compound, space group, system, theory, remark, work function [eV]
In2SbI, -, "Se at the I position (SeI) in a sheet, doped with 25% selenium", PBEsol, doubtful, 4.47
ZrTiN2, P4/mmm, "(110) surface, 6.7 Å film", PBEsol, -, 2.59
ZrTa2, I4/mmm, "(100) slab, 6.7 Å thick", WC, -, 3.13
Ni3Fe, I4/mmm, "(100) slab, 3.5 Å thick", PW91, -, 4.51
CoPdSi2, P21, "(001) surface, 9.2 Å film", LDA, -, 4.91
CoNiSi2As2, R3m, "(11-20) slab, 4.1 Å thick", PBE, -, 4.75
BaSrCuO3, Imm2, "(010) slab, 6.0 Å thick", PBEsol, -, 3.26
L12 LaSn3, -, "(111) slab, 11.1 Å thick", PBE, -, 3.62
PtAuSn8, -, "(010)-oriented film, ~12 Å thick, indexed on the ordered crystal's axes", r2SCAN+rVV10+SOC, -, 4.23
δ′-Ti2N, I41/amd, "(110) surface, 4.4 Å film", PBEsol, -, 3.32
Ti2Cu, I4/mmm, "(100) surface, 7.2 Å film", vdW-DF-C09, -, 2.99
YAuZn4, P6/mmm, "(11-20) slab, 8.8 Å thick", PBE, -, 3.92
CoNi2Si6, I4/mmm, "(100) slab, 3.8 Å thick", PBEsol, -, 4.42
ScTaGe4, F222, "(110) surface, 8.8 Å film", WC, -, 4.05
YGa2, P6/mmm, "(11-20) surface, 6.3 Å film", PBE, -, 4.18
η-AuSn4, Ccce, "(001) slab, 13.3 Å thick", PBEsol, -, 4.21
Nb3Sn, -, "(111)-oriented film, thickness t ≈ 7 Å", PBEsol, -, 4.65
NiHI, P6_3/mmc, "(11-20) slab, 6.6 Å thick", PBE, -, 5.19
RhO2, P4_2/mnm, "(100) slab, 11.2 Å thick", PBEsol, -, 6.38
Y2Sc2Si3, P-6m2, "(11-20) slab, 9.4 Å thick", PBEsol, -, 3.75
cubic SrSi2, -, "(001) slab, 4.9 Å thick", PBE, -, 2.92
ordered NiGe0.5Si0.5, P2_1, "(100) slab, 4.7 Å thick", r2SCAN+rVV10, -, 4.71
NbP, I4_1md, "(110) slab, 10.6 Å thick", PBEsol, -, 3.95
SrPb, Cmcm, "(010) slab, 6.2 Å thick", r2SCAN, -, 2.17